crystal & symmetry & functional & mean atomic volume [Å³ per atom] \\
\hline
AlAuCu$_{4}$ & C2/m & r2SCAN meta-GGA & 12.9 \\
Cu$_{5}$Pt$_{6}$Si & Cmmm & r2SCAN meta-GGA & 13.4 \\
Co$_{3}$ScZr$_{2}$ & P-3m1 & r2SCAN meta-GGA & 16.2 \\
AsMn$_{3}$O$_{8}$ & P6$_{3}$mc & r2SCAN+U & 10.3 \\